First-principles data

compound & space group & theory & result \\
\hline
In2AsF & P4/nmm & DFT-r2SCAN & density of states within about 0.2 eV of the Fermi level 0.238 states/eV per atom \\
B20 nickel monosilicide & P2$_1$3 & WC & density of states within about 0.2 eV of the Fermi level 0.328 states/eV per atom \\
hcp silver & - & AM05 & density of states within about 0.2 eV of the Fermi level 0.294 states/eV per atom; mean Fermi velocity 13.09 10⁵ m/s \\
Pb$_2$TaSnO$_6$ & P4/mmm & DFT (LDA) & density of states within about 0.2 eV of the Fermi level 0.376 states/eV per atom \\